[PBEsol] hexagonal calcium iridate (P6_322, hexagonal), substitutional sulfur impurity at the oxygen site, 1 in 18: density of states within about 0.4 eV of the Fermi energy = 0.411 states/eV per atom